DFT results

rhombohedral Ti2Co3Ir3 (space group R-3m) by MACE-MPA-0 (machine-learned potential) => single-crystal elastic constant C44 100.2 GPa, Poisson's ratio ν_H in the Hill approximation 0.286, polycrystalline longitudinal sound velocity 5.436 km s⁻¹, polycrystalline transverse sound velocity 2.976 km s⁻¹, elastic-constant Debye temperature T_D 416.5 K